{"compound": "otherwise clean silicon (001)-2×1 surface with one carbon atom just beneath the site", "system": "reaction PH2* → PH* + H* (decomposition of an adsorbed fragment; the group's H moves to a surface Si atom that is three or more bonds from its site, and its P atom bonds to a surface Si atom that is two bonds from its site) at the two atoms of one dimer (Si-PH2 and Si-H), 2.36 nm² supercell", "method": "rev-vdW-DF2//r2SCAN+rVV10", "remark": "not checked against measurements; the initial surface has a lower form", "reaction energy [eV]": -1.33, "reaction energy to the product, at the best site found [eV]": -1.38}
{"compound": "the reaction SiHCH3* → CH3* + SiH* on Si-terminated MnP-type RhSi(011) (axes b < a < c)", "method": "r2SCAN+rVV10//rev-vdW-DF2", "remark": "not checked against measurements", "reaction energy relative to isolated adsorbed species, without coadsorbate interactions [eV]": 0.02}
{"compound": "a-HfO2 slab with 6.7 surface OH per nm²", "system": "reaction [C2H3O2]* + Hf(NEtMe)4 → NEtMe* + [C2H3O2]Hf(NEtMe)3* (Hf(NEtMe)4 = tetrakis(ethylmethylamido)hafnium) at a full inhibitor layer of acetic acid (bound by AcOH + OH* → C2H3O2* + H2O; 6.7 per nm²), less one molecule per cell,, surface cell area 1.19 nm²", "method": "rev-vdW-DF2//r2SCAN+rVV10", "remark": "not checked against measurements; one patch of a glass that a learned potential made", "ΔEr for forming the adsorbed products from the non-interacting reactants [eV]": 0.83}
{"compound": "reaction Cu(hfac)(vtms)* → Cu(CF3C(O)CC(CF3)O)(vtms)* + H* on Al-terminated θ-CuAl2(001)", "system": "hfac: hexafluoroacetylacetonate, vtms: vinyltrimethylsilane, SiC5H12", "method": "RPBE//rev-vdW-DF2", "remark": "this method puts whole depositions too far uphill", "reaction energy relative to isolated adsorbed species, without coadsorbate interactions [eV]": 0.61}